With r2SCAN, we obtain for intermetallic CaCu₁₀In in Pmmm a L* of 85, a CIE a* of 2, a colour coordinate b* of 6 and a C* (CIELAB color) of 6. Calculations on intermetallic HfNi₇ in Fm-3m with r2SCAN yield a L* of 79, a CIE a* of 3, a colour coordinate b* of 3 and a C* (CIELAB color) of 5. With r2SCAN, we obtain for YRh3Ga2 in P6/mmm a L* of 85, a CIE a* of -6, a colour coordinate b* of 16 and a C* (CIELAB color) of 17. With r2SCAN, we obtain for intermetallic Zr₆MnCu in I4/mmm a L* of 81, a CIE a* of 2, a colour coordinate b* of 3 and a C* (CIELAB color) of 4. With r2SCAN, we obtain for NiRu2Ir3 in P21/m a L* of 90, a CIE a* of 0.00, a colour coordinate b* of 2 and a C* (CIELAB color) of 2. With r2SCAN, we obtain for MgZr₂TiC (magnesium zirconium titanium carbide) in P4/mmm a L* of 76, a CIE a* of -2, a colour coordinate b* of 3 and a C* (CIELAB color) of 4. Calculations on intermetallic Hf₆WBi₂ in P-62m with r2SCAN yield a L* of 77, a CIE a* of 1, a colour coordinate b* of 1 and a C* (CIELAB color) of 2. Calculations on ZrCu7In5 in Imm2 with r2SCAN yield a L* of 79, a CIE a* of 4, a colour coordinate b* of -2 and a C* (CIELAB color) of 5. Calculations on intermetallic ScNiRhPd in Pmmm with r2SCAN yield a L* of 78, a CIE a* of -1, a colour coordinate b* of -7 and a C* (CIELAB color) of 7. Calculations on MgWRh6 in P4/mmm with r2SCAN yield a L* of 86, a CIE a* of 2, a colour coordinate b* of -1 and a C* (CIELAB color) of 2. With r2SCAN, we obtain for La₂IrAu₃Ge₄ (lanthanum iridium gold germanide) in P4mm a L* of 75, a CIE a* of -1, a colour coordinate b* of 3 and a C* (CIELAB color) of 3. Calculations on intermetallic SrScGa₂Al₂ in P-3m1 with r2SCAN yield a L* of 76, a CIE a* of 2, a colour coordinate b* of 1 and a C* (CIELAB color) of 2.